Formula; Space group; Case; Functional; Remark; Result
Mg2ZnN2; I4/mmm; +2% [100] uniaxial strain; TM; -; "energy relative to the unstrained cell 3.276 meV/atom; uniaxial stress, positive in tension 4.623 GPa"
chalcopyrite CuInS2; -; ε_biax = -1% in the (100) plane; DFT (r2SCAN); -; "energy relative to the unstrained cell 1.001 meV/atom; mean in-plane stress, positive in tension -0.761 GPa"
Mg4GeSe5; I4/m; biaxially strained by +1.5% in the (001) plane, cell otherwise fixed; MACE-MPA-0 (machine-learned potential); -; "energy relative to the unstrained cell 4.468 meV/atom; mean in-plane stress, positive in tension 2.134 GPa"
BeZnSe2; R3m; +1% [0001] uniaxial strain; DFT (r2SCAN); -; "energy relative to the unstrained cell 0.759 meV/atom; uniaxial stress, positive in tension 1.298 GPa"
CsCl2; I4/mmm; -1% [100] uniaxial strain; DFT-PBEsol; -; "energy relative to the unstrained cell 0.140 meV/atom; uniaxial stress, positive in tension -0.119 GPa"
CdZn6S7; R3m; sheared by +1.8% between the [11-20] and [0001] axes; Stillinger-Weber (force field); -; "energy relative to the unstrained cell 0.493 meV/atom; shear stress 0.430 GPa"
HfZrSe2Te2; Cm; ε_biax = +3% in the (100) plane; rVV10; -; "energy relative to the unstrained cell 13.89 meV/atom; mean in-plane stress, positive in tension 2.578 GPa"
wurtzite InSb; -; ε = +1.5% along [0001], all other strain components zero; DFT-PBEsol; -; "energy relative to the unstrained cell 2.021 meV/atom; uniaxial stress, positive in tension 1.233 GPa"
InGaN2; R-3m; +0.8% biaxial strain in the (10-10) plane; PET-OMAD-S (machine-learned potential); -; "energy relative to the unstrained cell 1.430 meV/atom; mean in-plane stress, positive in tension 2.598 GPa"
ZrSe3; P21/m; ε_biax = +1.5% in the (001) plane; SCAN+rVV10; -; "energy relative to the unstrained cell 3.663 meV/atom; mean in-plane stress, positive in tension 1.745 GPa"
GeSi2; P-3m1; ε_biax = +1% in the (0001) plane; WC; -; "energy relative to the unstrained cell 2.571 meV/atom; mean in-plane stress, positive in tension 1.960 GPa"
MgZn2S3; P3m1; ε_biax = -0.5% in the (0001) plane; DFT-PBEsol; -; "energy relative to the unstrained cell 0.612 meV/atom; mean in-plane stress, positive in tension -0.693 GPa"
TiAg; Pmma; ε_biax = -2.4% in the (010) plane; DFT (r2SCAN); doubtful; energy relative to the unstrained cell 9.600 meV/atom
zinc-blende HgSe; -; ε_biax = -1% in the (111) plane; Stillinger-Weber (force field); -; "energy relative to the unstrained cell 1.532 meV/atom; mean in-plane stress, positive in tension -0.879 GPa"
TeSeO6; R-3; ε = +2.4% along [0001], all other strain components zero; DFT-PBEsol; -; "energy relative to the unstrained cell 5.444 meV/atom; uniaxial stress, positive in tension 6.760 GPa"
SnGeO4; Pmmm; +4.5% [100] uniaxial strain; DFT-PBEsol; -; "energy relative to the unstrained cell 19.72 meV/atom; uniaxial stress, positive in tension 12.56 GPa"
Li3ClI2; Imm2; -0.75% biaxial strain in the (001) plane; DFT-PBEsol; -; "energy relative to the unstrained cell 0.149 meV/atom; mean in-plane stress, positive in tension -0.117 GPa"
InP; -; ε_biax = -2.25% in the (110) plane; DFT-PBEsol; -; "energy relative to the unstrained cell 10.53 meV/atom; mean in-plane stress, positive in tension -2.961 GPa"
Al3NPAs; Imm2; +1% uniaxial strain along [010], other dimensions held; DFT (r2SCAN); -; "energy relative to the unstrained cell 1.049 meV/atom; uniaxial stress, positive in tension 2.004 GPa"
Ga4TeSeS2; Cm; ε_biax = +1% in the (100) plane; PET-OMAD-S+D3(BJ) (machine-learned potential); -; "energy relative to the unstrained cell 1.634 meV/atom; mean in-plane stress, positive in tension 1.106 GPa"
2H-MoTe2; P63/mmc; +1.2% shear strain between [11-20] and [0001]; rVV10; -; "energy relative to the unstrained cell 0.192 meV/atom; shear stress 0.194 GPa"
GaAl2P2Sb; I-4m2; -3.6% uniaxial strain along [001], other dimensions held; vdW-DF-cx; -; "energy relative to the unstrained cell 10.34 meV/atom; uniaxial stress, positive in tension -3.927 GPa"
L10 AuCu; P4/mmm; -0.8% uniaxial strain along [001]; DFT-PBEsol; doubtful: the k-mesh, or the interpolation on it, may be too coarse; "energy relative to the unstrained cell 0.405 meV/atom; uniaxial stress, positive in tension -0.733 GPa"
NaLiSrSiO4; I-4; ε_biax = -3% in the (001) plane; vdW-DF2; -; "energy relative to the unstrained cell 9.428 meV/atom; mean in-plane stress, positive in tension -3.754 GPa"